Calculated properties

A substitutional Zn impurity at the Al site next to a substitutional Hf impurity at the Al site in alpha-Al₂O₃ [#167] (charge -1, spin 1/2, about C1 symmetry, nucleus: Al with 6 O at 1.81 to 2.00 Å, 3.27 Å from the atom with the most spin) was studied in PBEsol on HSE06 geometries (remark: the isotropic part lacks core polarization), where its isotropic ²⁷Al hyperfine coupling a equals 3.31 MHz and its axial ²⁷Al hyperfine coupling b (A∥ = a + 2b) equals 0.58 MHz.
Within r2SCAN+rVV10, an O atom (in C5H7O2, which has no bond to the surface; bonded to C; accepting 3 H bonds from N; one of 2 alike) of reacted acetylacetone (enol) (split into C5H7O2 (with no bond to the surface) and H (on N)) on β-Si₃N₄(101̄0) termination carrying 4.5 NH₂ + 4.5 NH per nm² (adsorbed at an areal density of 0.76/nm²) (remark: other products may be lower) is found to have a bond length O-C of 1.25 Å, a shortest hydrogen-bond length from H to its acceptor (accepted from N) of 2.03 Å and a height above the adsorbate-free surface's top heavy atom of 0.3 Å.
Within DFT-r2SCAN, BAs (F-43m) with Se on 6.25% of the As sites (2.3×10²¹ cm⁻³) (periodic array of neutral dopants, at the undoped r2SCAN lattice, no spin-orbit coupling) (remark: not checked against measurements) is found to have a Fermi level above the conduction band edge (undoped host with as many electrons in rigid bands) of 0.440 eV and a density of states at the Fermi level (undoped host with as many electrons in rigid bands) of 9.4e+21 per eV per cm³.
A Ti atom (in I3Ti; bonded to 3 I, and to 4 Si and 3 Co of the surface) of reacted TiI4 (split into I3Ti (on Co and Si) and I (on Co and Si)) on CoSi₂(111) (bare, Si-Co-Si termination) (adsorbed at an areal density of 0.91/nm²) was studied in r2SCAN+rVV10 (remark: other products may be lower), where its shortest bond length Ti-I equals 2.63 Å, its longest bond length Ti-I equals 2.99 Å, its shortest bond length Ti-Si (to the surface) equals 2.50 Å, its longest bond length Ti-Si (to the surface) equals 2.87 Å, its shortest bond length Ti-Co (to the surface) equals 2.67 Å and its longest bond length Ti-Co (to the surface) equals 2.83 Å.
Within rev-vdW-DF2, O at a subsurface interstitial site of the Ni/Si-terminated NiSi(010) surface (axes b < a < c, weakest-bound atom of a 10.4 O atoms/nm² adlayer (6 per cell), rest left on the surface, most stable site 2.15–4.3 Å below the surface) (remark: this method missed its lab check on pure metals) is found to have an energy relative to O on the surface of 3.05 eV.
Within HSE06 on r2SCAN geometries, an O vacancy holding one H (charge 0; with one electron trapped on metals) in amorphous InGaZnO4 of low density (5.53 g/cm³) (remark: not checked against measurements; a learned potential made the glass; such forms are almost never the stable ones; most sites may ionize in a larger cell; some sites aren't minima in HSE06) is found to have a standard deviation of the whole ESR pattern from In, Ga and H hyperfine splittings (mean over 26 sites) of 443.3 mT, a standard deviation of the whole ESR pattern from In, Ga and H hyperfine splittings (lowest of 26 sites) of 58.0 mT, a standard deviation of the whole ESR pattern from In, Ga and H hyperfine splittings (highest of 26 sites) of 916.3 mT and a scatter (1σ) of the standard deviation of the whole ESR pattern from In, Ga and H hyperfine splittings (over 26 sites) of 230.4 mT.
A substitutional S impurity at the O site next to a substitutional Ca impurity at the Hf site in monoclinic HfO₂ (charge +4, at a 3-fold site of O, C1 symmetry, local vibrational mode: the 2nd highest of 3) was studied in HSE06 at r2SCAN's lattice (remark: its lab check passed, but had no case like this; the structure may be metastable in r2SCAN), where its harmonic wavenumber equals 936 cm-1.
Within PBEsol ΔSCF on HSE06 geometries, a C atom (bonded to 1 H at 1.08 Å and 3 C at 1.64 to 1.65 Å; 0.9 Å from the defect's centre; 0.9 Å into the 4H-SiC from the interface at the Si face (0001) of 4H-SiC) at a regular C-C bond with added F (charge -1; 0.2 Å into the 4H-SiC from the interface at the Si face (0001) of 4H-SiC) in a stack of SiO₂ on 4H-SiC(0001) and (000-1) (model 4) (remark: atoms' shifts narrowly missed their lab check; one small model of the interface; the passivant doesn't stay bonded at the defect) is found to have a core-level C 1s binding-energy shift (relative to the mean line inside the 4H-SiC without the defect) of 2.01 eV, an initial-state part of the C 1s shift (relative to the mean line inside the 4H-SiC without the defect) of 1.60 eV and a final-state (screening) part of the C 1s shift (relative to the mean line inside the 4H-SiC without the defect) of 0.41 eV.
Within DFT-r2SCAN, the V_Si–Cl complex in CoSi [#198] (Cl adjacent to 7 Co and 3 Si, including the cost of creating the vacancy, HCl as Cl source with H₂ as by-product, elemental reservoir for the removed Si) (remark: not checked against measurements) is found to have a solution energy (without zero-point energy) of 5.71 eV and a solution energy (with zero-point energy) of 5.71 eV.
Within ωB97X-D3(BJ), the gas-phase insertion WO2Cl2 + SiHCl → WO2(SiHCl2)Cl is found to have a reaction entropy at 298 K and 1 bar of -161.9 J/(mol K) and a zero-point contribution to the reaction enthalpy of 9.9 kJ/mol.
A substitutional P impurity at the N site next to a substitutional Mn impurity at the Ga site in GaN (charge +2, spin 1, about C3v symmetry, nucleus: Ga with 4 N at 1.91 to 2.02 Å, 2.96 Å from the atom with the most spin, mean of 3 alike) was studied in r2SCAN on HSE06 geometries (remark: the isotropic part lacks core polarization; in a test radical the isotropic part was over 25% off the all-electron value), where its isotropic ⁶⁹Ga hyperfine coupling a equals 32.5 MHz and its axial ⁶⁹Ga hyperfine coupling b (A∥ = a + 2b) equals 2.87 MHz.
gaseous CoCp(thf)⁺ (quartet, cation of: (cyclopentadienyl)(tetrahydrofuran)cobalt) was studied in PBE0-D3(BJ)//ωB97X-D3(BJ) (remark: the doublet is spin-contaminated, so the true gap may differ much), where its electronic energy of the doublet relative to the quartet equals 0.57 eV.
Within r2SCAN on r2SCAN+rVV10 geometries, the reaction Si-C + H2S → Si-SH + H-C of one molecule with one Si-C bond in SiOCN (amorphous, 11 at% H, model formula Si₄₀O₄₀N₁₈C₁₀H₁₄) (one 2.03 Å bond selected for a low-lying TS, attacked Si [1 O, 1 N, 2 C], leaving C [4 Si], angles 99°, 115°, 116° to the bond) (remark: the same calculation in r2SCAN+rVV10 missed its lab check on reaction energies; the glass is a bond-switching model) is found to have a reaction energy (from the free gas and the empty glass, negative if favourable) of 0.57 eV.
Within DFT-r2SCAN, Li on Zr's site in monoclinic ZrO2 [P21/c] (charge -1) is found to have a Bader charge of O (one atom 2.0 Å from the defect's centre, the lower in value of 2 sorts there) of -1.34 e, a Bader charge of O (one atom 2.0 Å from the defect's centre, the higher in value of 2 sorts there) of -1.27 e, a Bader charge of O (one atom 2.1 Å from the defect's centre) of -0.71 e, a Bader charge of O (one atom 2.2 Å from the defect's centre) of -1.33 e, a Bader charge of O (one atom 2.3 Å from the defect's centre) of -0.75 e and a Bader charge of O (mean over 2 atoms 2.6 Å from the defect's centre) of -1.33 e.
H on P's site in zinc-blende BP [F-43m] (charge +2, H relaxed off the site) was studied in DFT-PBEsol (remark: from a small supercell, whose images affect the defect strongly), where its on-site force constant of H (softest direction) equals 2.0 eV/Å², its on-site force constant of H (intermediate direction) equals 2.0 eV/Å² and its on-site force constant of H (stiffest direction) equals 14.1 eV/Å².
Within DD-PBE0 on HSE06 geometries, Be on B's site next to Mg on B's site in BN [F-43m] (charge -1, spin 1/2, about Cs symmetry, nucleus: Mg with 4 N at 1.82 to 1.85 Å, part of the defect, 1.85 Å from the atom with the most spin) is found to have a quadrupole coupling eQVzz/h of ²⁵Mg of 13.5 MHz and a net spin on the atom (in its Voronoi cell) of 0.034 electrons.
Zr-for-S substitution in a freestanding 2H-phase WS₂ monolayer was studied in r2SCAN+rVV10 (remark: not checked against measurements), where its formation energy when neutral (from hcp Zr and α-S) equals 2.77 eV.
the aqueous cleavage of the B-O bond of [BF3-OSiH3]⁻ (a cluster model of borosilicate glass) by water (helped by H3PO4) (dissociative alternative pathway (not the lowest found), 3 added explicit waters, etchant concentration 1 M) was studied in ωB97M-V/SMD//B3LYP-D4 (remark: this method missed its lab check; rough, as a constrained structure stands in for a saddle), where its Gibbs energy barrier at 25 °C (largest rise from the reactants or any minimum reached first) equals 133.7 kJ/mol.
gaseous As(OH)(OiPr)2 (name: hydroxydiisopropoxyarsine) was studied in G0W0@ωB97X-D3(BJ)//ωB97X-D3(BJ) (remark: not checked against measurements), where its binding energy of occupied level 19 (counted from the highest, with levels of like energy grouped) equals 20.4 eV, its binding energy of occupied level 20 (counted from the highest, with levels of like energy grouped) equals 22.6 eV, its binding energy of occupied level 21 (counted from the highest, with levels of like energy grouped) equals 24.7 eV, its binding energy of occupied level 22 (counted from the highest, with levels of like energy grouped) equals 30.5 eV and its binding energy of occupied level 23 (counted from the highest, with levels of like energy grouped) equals 31.7 eV.
A Zn atom (bonded to 4 O; 3.79 Å from the defect) at an O vacancy (charge 0; the missing O was bonded to 1 Ga and 2 Zn; nearest metals Zn at 1.6 Å, Zn at 1.6 Å, Ga at 1.6 Å, Zn at 3.2 Å and Zn at 3.4 Å) in gallium zinc oxide (amorphous, 1 Ga per 5 Zn) was studied in LAK on r2SCAN geometries (remark: such values missed their lab check; a learned potential made the glass), where its quadrupole coupling C_Q of ⁶⁷Zn equals -15.8 MHz.
Within DFT-HSE06, a V_O–H pair near the orthorhombic Hf₀.₅Zr₀.₅O₂(100)/amorphous SiO₂ heterointerface (0.6 angstroms inside the SiO₂ (amorphous) from interface 1) (remark: one site in one model) is found to have a net spin moment (charge state -1) of 0.00 μB, a length of the H atom's shortest bond, to Hf (charge state -1) of 1.857 Å and an intrinsic atomic orbital (IAO) charge of the H atom (charge state -1) of -0.34 e.
SiH₃(NiPr₂) adsorbed on bare wurtzite-phase ZnO(101̄0) (coverage 0.75 × 10¹⁴ cm⁻², molecular state) was studied in ωB97M-V//r2SCAN+rVV10 (remark: not checked against measurements; at best metastable, as a reacted form is lower in r2SCAN+rVV10), where its adsorption energy (negative if bound) equals -1.48 eV.
Within rev-vdW-DF2, the band of the Ge-O stretch of OH bonded to Ge (mixed with the torsion of OH bonded to Ge; one mode per cell) at the reacting site after the step Ge-O-H* + HfCl4 → Ge-O-HfCl3* + HCl (earlier: GeCl4 binds at O-H and loses Cl as HCl, then H2O replaces the grafted group's Cl with OH, releasing HCl (three times)) on α-cristobalite SiO₂(101) slab bearing 4.9 single silanols (≡Si-OH) per square nanometer of surface (computational cell 1.6 nm² in area) (remark: such values missed their lab check in r2SCAN+rVV10; the product may have lower forms; less sure, as it couples to atoms that were held) is found to have a harmonic wavenumber of 733 cm-1.
Within DFT-r2SCAN, an Al vacancy near the interface of amorphous Al2O3 on amorphous InGaZnO4 (1.8 Å into the amorphous Al2O3 from interface 1) (remark: one site in one model; shallow levels aren't counted; includes a wider rearrangement of the stack) is found to have a stable charge with the Fermi level at the VBM of amorphous InGaZnO4 of 0.00 e and a stable charge with the Fermi level at the CBM of amorphous InGaZnO4 of -3 e.